Within r2SCAN+rVV10, a surface O atom (bonded to 4 La; 0.8 Å below the adsorbate-free surface's top heavy atom) beside reacted HCOOH (split into CHO2 (on La) and H (on O)) on pristine (0001) facet of hexagonal-phase La2O3 (adsorbate coverage of 0.83 per nm²) (remark: other products may be lower) is found to have a minimum O–La bond length of 2.31 Å and a largest bonded O–La distance of 2.67 Å.